When Ba2HfSnO6 (P4/mmm) is calculated with DFT-HSE06, the computed lowest direct bandgap is 5.25 eV, the computed band gap including spin-orbit coupling is 5.16 eV, the theoretical density is 7.78 g/cm3 and the ΔE vs. competing phases is 5 meV/atom.
We ran DFT-r2SCAN on LiLuS2 (R-3m) and found that its computed lowest direct bandgap is 3.58 eV.